DD-PBE0 on HSE06 geometries gives Mg_Ga-Fe_Ga in beta-Ga2O3 (charge 0, spin 2, on the Ga site with 6 O at a mean 2.00 Å and the Ga site with 6 O at a mean 2.00 Å, about C1 symmetry, nucleus: Ga with 6 O at 1.92 to 2.11 Å, 3.06 Å from the atom with the most spin) a nuclear quadrupole coupling constant (NQCC) of gallium-69 of 14.3 MHz and an integrated spin magnetization in the atom's Voronoi volume of 0.003 electrons. DD-PBE0 on HSE06 geometries gives In on Ga's site next to Mn on Ga's site in wurtzite GaN in P63mc (charge -1, spin 5/2, about Cs symmetry, nucleus: Ga with 4 N at 1.89 to 1.96 Å, 3.24 Å from the atom with the most spin, mean of 2 alike) a nuclear quadrupole coupling constant (NQCC) of gallium-69 of -13.4 MHz and an integrated spin magnetization in the atom's Voronoi volume of 0.011 electrons. HSE06 predicts that Ga_In-Ga_In in cubic In2O3 (charge +1, spin 1/2, on the In site with 6 O at a mean 2.18 Å and the In site with 6 O at a mean 2.19 Å, about C1 symmetry, nucleus: Ga with 6 O at 1.97 to 2.09 Å, part of the defect, 2.08 Å from the atom with the most spin) has a nuclear quadrupole coupling constant (NQCC) of gallium-69 of 13.3 MHz, an EFG asymmetry (V_xx − V_yy)/V_zz of 0.27, an integrated spin magnetization in the atom's Voronoi volume of -0.008 electrons, a site-projected net spin of s character (PAW sphere) of -0.003 electrons, a site-projected net spin of p character (PAW sphere) of -0.006 electrons and a d-projected spin magnetization within the atom's PAW sphere of -0.001 electrons. r²SCAN on HSE06 geometries predicts that Nb_Sn-Ga_Sn in cassiterite (SnO2) (charge +1, spin 1/2, about Cs symmetry, nucleus: Ga with 5 O at 1.91 to 2.17 Å, part of the defect, 2.17 Å from the atom with the most spin) has a nuclear quadrupole coupling constant (NQCC) of gallium-69 of 25.3 MHz and an integrated spin magnetization in the atom's Voronoi volume of -0.008 electrons. PBEsol on HSE06 geometries gives S_O-Ga_Si in alpha-quartz SiO2 in P3221 (charge +2, spin 1/2, about C1 symmetry, nucleus: Ga with 4 O at 1.74 to 2.01 Å, part of the defect, 3.6 Å from the atom with the most spin) a nuclear quadrupole coupling constant (NQCC) of gallium-69 of 61.5 MHz and an integrated spin magnetization in the atom's Voronoi volume of 0.001 electrons. HSE06 gives Ga_Si in 3C-SiC in F-43m (3C polytype, charge 0, spin 1/2, about C3v symmetry, nucleus: Ga with 4 C at 1.98 to 2.11 Å, part of the defect, 2.11 Å from the atom with the most spin) a nuclear quadrupole coupling constant (NQCC) of gallium-69 of 46.9 MHz, an EFG asymmetry (V_xx − V_yy)/V_zz of 0.00, an integrated spin magnetization in the atom's Voronoi volume of 0.039 electrons, a site-projected net spin of s character (PAW sphere) of -0.007 electrons, a site-projected net spin of p character (PAW sphere) of 0.039 electrons and a d-projected spin magnetization within the atom's PAW sphere of 0.016 electrons. HSE06 gives Va_Al-Ga_Al in wurtzite AlN in P63mc (charge -2, spin 1/2, about Cs symmetry, nucleus: Ga with 4 N at 1.91 to 1.95 Å, part of the defect, 1.92 Å from the atom with the most spin) a nuclear quadrupole coupling constant (NQCC) of gallium-69 of -15.8 MHz, an EFG asymmetry (V_xx − V_yy)/V_zz of 0.32, an integrated spin magnetization in the atom's Voronoi volume of -0.003 electrons, a site-projected net spin of s character (PAW sphere) of -0.005 electrons, a site-projected net spin of p character (PAW sphere) of -0.011 electrons and a d-projected spin magnetization within the atom's PAW sphere of 0.010 electrons. r²SCAN on HSE06 geometries predicts that H_i-Ga_Al in sapphire (Al2O3) (charge 0, spin 1/2, about C3 symmetry, nucleus: Ga with 1 H at 1.86 Å and 6 O at 1.93 to 2.05 Å, part of the defect, 1.86 Å from the atom with the most spin) (remark: this charge is never the stable one) has a nuclear quadrupole coupling constant (NQCC) of gallium-69 of 0.38 MHz and an integrated spin magnetization in the atom's Voronoi volume of 0.004 electrons.